Q: What does r2SCAN+rVV10 give for LuSbI₆ in C2?
A: The hole density-of-states effective mass is 3.1 m_0, the effective valence band density of states (300 K) is 1.4e+20 cm^-3 and the energy separation between the two highest valence bands is 0.32 eV.

Q: What does r2SCAN+U+rVV10 give for VScO₂Br₂ in Pmm2?
A: The hole density-of-states effective mass is 4.0 m_0, the effective valence band density of states (300 K) is 2e+20 cm^-3 and the VB1–VB2 splitting in the spin channel of the VBM is 0.45 eV.

Q: What does r2SCAN+rVV10 give for RhAgBr₄ in C2/m?
A: The hole density-of-states effective mass is 1.3 m_0, the effective valence band density of states (300 K) is 3.8e+19 cm^-3 and the energy separation between the two highest valence bands is 0.53 eV.

Q: What does r2SCAN+rVV10 give for Sc₂SeSBr₂ in Pmm2?
A: The hole density-of-states effective mass is 1.1 m_0, the effective valence band density of states (300 K) is 2.8e+19 cm^-3 and the energy separation between the two highest valence bands is 0.11 eV.

Q: What does r2SCAN+rVV10 give for Pb₅AgBr₁₂ in C2/m?
A: The hole density-of-states effective mass is 7.2 m_0, the effective valence band density of states (300 K) is 4.9e+20 cm^-3 and the VB1–VB2 splitting in the spin channel of the VBM is 0.00 eV.

Q: What does r2SCAN+rVV10 give for NpO2(CO3) in Imm2?
A: The hole density-of-states effective mass is 23 m_0, the effective valence band density of states (300 K) is 2.8e+21 cm^-3 and the VB1–VB2 splitting in the spin channel of the VBM is 1.17 eV.

Q: What does r2SCAN+rVV10 give for KBr₇ in Cmcm?
A: The hole density-of-states effective mass is 2.0 m_0, the effective valence band density of states (300 K) is 6.9e+19 cm^-3 and the energy separation between the two highest valence bands is 0.00 eV.

Task: estimate the r2SCAN+rVV10 result for Lu2S2BrCl in Pmm2.
Answer: hole density-of-states effective mass 2.0 m_0, effective valence band density of states (300 K) 7e+19 cm^-3 and energy separation between the two highest valence bands 0.00 eV

Q: What does r2SCAN+rVV10 give for Tl4PaS4 in C2/m?
A: The hole density-of-states effective mass is 14 m_0, the effective valence band density of states (300 K) is 1.3e+21 cm^-3 and the VB1–VB2 splitting in the spin channel of the VBM is 1.40 eV.

Q: What does r2SCAN+rVV10 give for Au₂PdF₆ in P-1?
A: The hole density-of-states effective mass is 6.8 m_0, the effective valence band density of states (300 K) is 4.5e+20 cm^-3 and the energy separation between the two highest valence bands is 0.44 eV.

Task: estimate the r2SCAN+rVV10 result for TiPdSe₂ in C2/m.
Answer: hole density-of-states effective mass 2.2 m_0, effective valence band density of states (300 K) 8.1e+19 cm^-3 and energy separation between the two highest valence bands 0.19 eV

Task: estimate the r2SCAN+rVV10 result for Cu2HfSe3 in P21/m.
Answer: hole density-of-states effective mass 3.9 m_0, effective valence band density of states (300 K) 1.9e+20 cm^-3 and energy separation between the two highest valence bands 0.52 eV